DFT results

We ran HSE06 hybrid DFT on tetragonal Ir₄Pt₅ (100) [I4/mmm] (8.2 Å thin film) and found that its N(E) within ~0.2 eV of E_F is 0.925 states/eV per atom. When the (11-20) surface of Cu3Sn [P63/mmc] (5.5 Å film) is calculated with GGA-PBEsol, the N(E) within ~0.2 eV of E_F is 0.373 states/eV per atom. We ran GGA-PBEsol on a (010) film of Ce₂Ru₂Al (thickness ~10 Å, La replacing the outermost Ce atoms) and found that its N(E) within ~0.2 eV of E_F is 0.962 states/eV per atom. When orthorhombic Ca₂NiCuSn₄ (010) [Amm2] (6.5 Å thin film) is calculated with HSE06 hybrid DFT, the N(E) within ~0.2 eV of E_F is 0.414 states/eV per atom. When tetragonal TaCu₂Al (110) [P4mm] (9.9 Å thin film) is calculated with r2SCAN-L, the N(E) within ~0.2 eV of E_F is 0.543 states/eV per atom. When monoclinic Ni₂Al₅ (001) [C2/c] (6.6 Å thin film) is calculated with HSE06 hybrid DFT, the N(E) within ~0.2 eV of E_F is 0.318 states/eV per atom. When cubic TiW₂Mn (110) [F4̄3m] (10.8 Å thin film) is calculated with BLYP, the N(E) within ~0.2 eV of E_F is 0.922 states/eV per atom, the spin polarisation near the Fermi level is 2.05 % and the largest on-site spin moment is 2.103 Bohr magnetons. When a (100) film of LaAg₄Al₂ (with a thickness of about 10 Å, orientation given in the ordered crystal's own axes) is calculated with HSEsol (remark: doubtful), the N(E) within ~0.2 eV of E_F is 0.411 states/eV per atom. We ran r2SCAN meta-GGA on a (001) film of PtN₂ (thickness ~12 Å, P replacing the outermost N atoms) and found that its N(E) within ~0.2 eV of E_F is 0.325 states/eV per atom. When orthorhombic Pt₂SnBi (100) [Pmmn] (8.4 Å thin film) is calculated with WC (remark: doubtful), the N(E) within ~0.2 eV of E_F is 0.579 states/eV per atom. When tetragonal In₃Ga₂Te₃Se₂ (100) [I4/mmm] (8.3 Å thin film) is calculated with GGA-PBEsol, the N(E) within ~0.2 eV of E_F is 0.145 states/eV per atom. We ran r2SCAN meta-GGA on tetragonal HfZr₃Pd₂ (110) [P4mm] (9.3 Å thin film) and found that its N(E) within ~0.2 eV of E_F is 0.838 states/eV per atom.